[LAK on r2SCAN geometries] amorphous InGaO_x (In/Ga = 1/2), O atom (bonded to 3 Ga; 2.60 Å from the defect) at interstitial H (charge -1; as a hydroxyl; nearest metals Ga at 2.4 Å, Ga at 2.6 Å, In at 2.7 Å, Ga at 2.9 Å and In at 2.9 Å) (remark: such values missed their lab check; a learned potential made the glass; metals trap two of the electrons, and in HSE06 such forms are almost never as stable as charge +1; includes a lasting rearrangement of the glass): quadrupole coupling C_Q of ¹⁷O = 5.74 MHz
[HSE06 on r2SCAN geometries] amorphous InZnO_x (In/Zn = 5/1), O atom (bonded to 4 In; 3.48 Å from the defect) at interstitial H (charge -1; as a hydroxyl; nearest metals In at 2.6 Å, In at 2.8 Å, In at 2.8 Å, In at 2.8 Å and In at 2.8 Å) (remark: such values missed their lab check; a learned potential made the glass; it may ionize in a larger cell; metals trap two of the electrons, and in HSE06 such forms are almost never as stable as charge +1; includes a lasting rearrangement of the glass; the sign means little, as η is near 1): quadrupole coupling C_Q of ¹⁷O = -2.07 MHz
[LAK on r2SCAN geometries] amorphous InGaO_x (In/Ga = 2/1), O atom (neighbours Ga at 2.08 Å (which has 5 O), In at 2.17 Å (4 O), In at 2.25 Å (5 O), In at 2.32 Å (6 O); 3.05 Å from the defect) at an O vacancy (charge +2; the missing O was bonded to 3 In; nearest metals In at 2.3 Å, In at 2.6 Å, Ga at 2.9 Å, In at 3.3 Å and Ga at 3.4 Å) (remark: such values missed their lab check; a learned potential made the glass): quadrupole coupling C_Q of ¹⁷O = 5.08 MHz, field-gradient asymmetry η = 0.78
[r2SCAN with semicore states] a-Ga2O3, O atom (bonded to 3 Ga at 1.83 to 1.98 Å), defect-free, melt-quenched sample 6 (remark: such values missed their lab check; a learned potential made the glass): quadrupole coupling C_Q of ¹⁷O = 5.83 MHz
[HSE06 on r2SCAN geometries] amorphous InZnO_x (In/Zn = 1/5), O atom (bonded to 1 In and 3 Zn; 3.20 Å from the defect) at an O vacancy holding two H (charge 0; as two H on metals; the missing O was bonded to 2 In and 2 Zn; nearest metals Zn at 1.9 Å, In at 2.2 Å, In at 2.5 Å, Zn at 2.7 Å and Zn at 3.6 Å) (remark: such values missed their lab check; a learned potential made the glass; the sign means little, as η is near 1): quadrupole coupling C_Q of ¹⁷O = -1.75 MHz
[LAK on r2SCAN geometries] amorphous oxide with a metal composition of In:Ga:Zn = 1:3:6, O atom (bonded to 1 Ga and 3 Zn; 3.04 Å from the defect) at interstitial H (charge -1; as H on metal; nearest metals Zn at 1.7 Å, Zn at 1.9 Å, Zn at 2.0 Å, Zn at 3.1 Å and Zn at 3.4 Å) (remark: such values missed their lab check; a learned potential made the glass; usually not the lowest form at this charge; includes a lasting rearrangement of the glass; the sign means little, as η is near 1): quadrupole coupling C_Q of ¹⁷O = -1.95 MHz
[LAK on r2SCAN geometries] amorphous oxide with a metal composition of In:Ga:Zn = 1:2:1, O atom (bonded to 1 In and 2 Ga at 1.85 to 2.11 Å), defect-free, melt-quenched sample 8 (remark: such values missed their lab check; a learned potential made the glass): quadrupole coupling C_Q of ¹⁷O = 4.58 MHz
[r2SCAN] amorphous GaZnO_x (Ga/Zn = 1/1), O atom (bonded to 1 Ga and 2 Zn; 3.22 Å from the defect) at an O vacancy (charge 0; the missing O was bonded to 2 Ga and 1 Zn; nearest metals Ga at 1.2 Å, Ga at 1.7 Å, Zn at 2.7 Å, Ga at 3.1 Å and Zn at 3.3 Å) (remark: such values missed their lab check; a learned potential made the glass): quadrupole coupling C_Q of ¹⁷O = 4.68 MHz, field-gradient asymmetry η = 0.51
[r2SCAN] amorphous In-Zn oxide (In:Zn = 1:3), O atom (bonded to 1 In and 3 Zn; 2.49 Å from the defect) at an O vacancy with one H 3.0 Å away (charge -1; as H on metal; the missing O was bonded to 1 In and 3 Zn; the metals nearest to the vacant site are Zn at 1.4 Å, Zn at 1.5 Å, In at 2.1 Å, Zn at 2.5 Å and Zn at 3.2 Å) (remark: such values missed their lab check; a learned potential made the glass; it may ionize in a larger cell; metals trap two of the electrons, and in HSE06 such forms are almost never as stable as charge +1; the sign means little, as η is near 1): quadrupole coupling C_Q of ¹⁷O = 1.29 MHz, field-gradient asymmetry η = 0.91
[LAK on r2SCAN geometries] amorphous InZnO_x (In/Zn = 1/2), O atom (bonded to 3 In and 1 Zn; 2.36 Å from the defect) at an O vacancy with two H 4.3 Å away (charge 0; as two H on metals; the missing O was bonded to 4 In; the metals nearest to the vacant site are In at 2.2 Å, In at 2.7 Å, In at 2.7 Å, In at 2.9 Å and Zn at 3.0 Å) (remark: such values missed their lab check; a learned potential made the glass; includes a lasting rearrangement of the glass): quadrupole coupling C_Q of ¹⁷O = 2.13 MHz
[r2SCAN with semicore states] amorphous GaZnO_x (Ga/Zn = 1/2), O atom (bonded to 1 Ga and 3 Zn at 1.83 to 2.11 Å), defect-free, melt-quenched sample 3 (remark: such values missed their lab check; a learned potential made the glass): quadrupole coupling C_Q of ¹⁷O = -2.69 MHz
[r2SCAN with semicore states] amorphous InGaO_x (In/Ga = 1/1), O atom (bonded to 1 In and 2 Ga at 1.88 to 2.26 Å) (the lower in coupling of 2 such), defect-free, melt-quenched sample 5 (remark: such values missed their lab check; a learned potential made the glass): quadrupole coupling C_Q of ¹⁷O = 3.10 MHz
[LAK on r2SCAN geometries] amorphous InGaO_x (In/Ga = 1/5), O atom (bonded to 3 Ga; 2.88 Å from the defect) at interstitial H (charge +1; as a hydroxyl; nearest metals Ga at 2.3 Å, Ga at 2.5 Å, In at 2.5 Å, Ga at 2.6 Å and Ga at 3.0 Å) (remark: such values missed their lab check; a learned potential made the glass): quadrupole coupling C_Q of ¹⁷O = 5.30 MHz
[LAK on r2SCAN geometries] amorphous oxide with a metal composition of In:Ga:Zn = 3:2:1, O atom (bonded to 1 In, 1 Ga and 1 Zn; 3.16 Å from the defect) at an O vacancy holding one H (charge +1; as H on metal; the missing O was bonded to 4 In; nearest metals In at 2.0 Å, In at 2.2 Å, In at 2.2 Å, In at 2.3 Å and Ga at 3.3 Å) (remark: such values missed their lab check; a learned potential made the glass): quadrupole coupling C_Q of ¹⁷O = 4.00 MHz
[HSE06 on r2SCAN geometries] amorphous GaZnO_x (Ga/Zn = 2/1), O atom (bonded to 3 Ga; 2.79 Å from the defect) (the lower in coupling of 2 such) at an O vacancy with two H 3.4 and 5.8 Å away (charge +2; as one H on metal and a hydroxyl; the missing O was bonded to 2 Ga and 1 Zn; the metals nearest to the vacant site are Ga at 1.7 Å, Ga at 2.0 Å, Zn at 2.2 Å, Ga at 3.3 Å and Zn at 3.4 Å) (remark: such values missed their lab check; a learned potential made the glass; includes a lasting rearrangement of the glass): quadrupole coupling C_Q of ¹⁷O = 5.73 MHz
[r2SCAN] amorphous oxide with a metal composition of In:Ga:Zn = 3:1:1, O atom (bonded to 1 In and 2 Ga; 3.37 Å from the defect) at an O vacancy holding two H (charge 0; as two H on metals; the missing O was bonded to 1 In and 2 Ga; nearest metals Ga at 2.0 Å, Ga at 2.2 Å, In at 2.7 Å, In at 3.4 Å and In at 3.6 Å) (remark: such values missed their lab check; a learned potential made the glass): quadrupole coupling C_Q of ¹⁷O = 4.68 MHz, field-gradient asymmetry η = 0.66
[r2SCAN] amorphous InZnO_x (In/Zn = 1/1), O atom (bonded to 3 In and 1 Zn; 3.71 Å from the defect) at interstitial H (charge +1; as a hydroxyl; nearest metals Zn at 2.2 Å, In at 2.6 Å, In at 2.7 Å, In at 2.7 Å and In at 2.9 Å) (remark: such values missed their lab check; a learned potential made the glass): quadrupole coupling C_Q of ¹⁷O = -2.15 MHz, field-gradient asymmetry η = 0.47
[HSE06 on r2SCAN geometries] amorphous InGaO_x (In/Ga = 3/1), O atom (bonded to 3 In; 2.65 Å from the defect) at an O vacancy holding two H (charge 0; as two H on metals; the missing O was bonded to 3 In and 1 Ga; nearest metals In at 2.1 Å, Ga at 2.2 Å, In at 2.3 Å, In at 2.4 Å and In at 3.3 Å) (remark: such values missed their lab check; a learned potential made the glass): quadrupole coupling C_Q of ¹⁷O = 5.13 MHz
[r2SCAN] amorphous Ga-Zn oxide (Ga:Zn = 5:1), O atom (bonded to 2 Ga and 1 Zn; 3.92 Å from the defect) at an O vacancy (charge +2; the missing O was bonded to 3 Ga; nearest metals Ga at 2.2 Å, Ga at 2.5 Å, Ga at 2.6 Å, Ga at 3.1 Å and Zn at 3.1 Å) (remark: such values missed their lab check; a learned potential made the glass; the sign means little, as η is near 1): quadrupole coupling C_Q of ¹⁷O = 3.91 MHz, field-gradient asymmetry η = 0.91
[HSE06 on r2SCAN geometries] amorphous oxide with a metal composition of In:Ga:Zn = 3:1:2, O atom (bonded to 1 In and 2 Ga; to 2 In and 2 Ga without the defect; 2.60 Å from the defect) at an O vacancy (charge +2; the missing O was bonded to 1 In, 2 Ga and 1 Zn; nearest metals Zn at 2.2 Å, Ga at 2.3 Å, Ga at 2.4 Å, In at 2.5 Å and Zn at 3.4 Å) (remark: such values missed their lab check; a learned potential made the glass): quadrupole coupling C_Q of ¹⁷O = 5.60 MHz
[r2SCAN] amorphous oxide with a metal composition of In:Ga:Zn = 1:1:2, O atom (bonded to 2 In and 2 Zn; 3.26 Å from the defect) at interstitial H (charge +1; as a hydroxyl; nearest metals Zn at 2.5 Å, Zn at 2.5 Å, In at 2.7 Å, In at 2.7 Å and In at 2.7 Å) (remark: such values missed their lab check; a learned potential made the glass; includes a lasting rearrangement of the glass): quadrupole coupling C_Q of ¹⁷O = -2.63 MHz, field-gradient asymmetry η = 0.88
[LAK on r2SCAN geometries] amorphous In-Ga-Zn oxide (In:Ga:Zn = 5:1:3), O atom (bonded to 4 In at 2.18 to 2.30 Å), defect-free, quenched sample 5 (remark: such values missed their lab check; a learned potential made the glass): quadrupole coupling C_Q of ¹⁷O = 1.45 MHz
[LAK on r2SCAN geometries] amorphous GaZnO_x (Ga/Zn = 1/5), O atom (bonded to 3 Zn; 2.73 Å from the defect) at an O vacancy with one H 2.6 Å away (charge -1; as H on metal; the missing O was bonded to 1 Ga and 2 Zn; the metals nearest to the vacant site are Zn at 1.4 Å, Zn at 1.5 Å, Zn at 1.8 Å, Ga at 2.5 Å and Zn at 2.9 Å) (remark: such values missed their lab check; a learned potential made the glass; it may ionize in a larger cell; metals trap two of the electrons, and in HSE06 such forms are almost never as stable as charge +1): quadrupole coupling C_Q of ¹⁷O = 5.19 MHz
[r2SCAN] amorphous oxide with a metal composition of In:Ga:Zn = 2:1:3, O atom (bonded to 2 In, 1 Ga and 1 Zn; 3.84 Å from the defect) at interstitial H (charge -1; as H on metal; nearest metals Zn at 1.9 Å, In at 1.9 Å, Zn at 2.1 Å, Zn at 2.2 Å and In at 3.4 Å) (remark: such values missed their lab check; a learned potential made the glass; usually not the lowest form at this charge; includes a lasting rearrangement of the glass): quadrupole coupling C_Q of ¹⁷O = 1.84 MHz, field-gradient asymmetry η = 0.89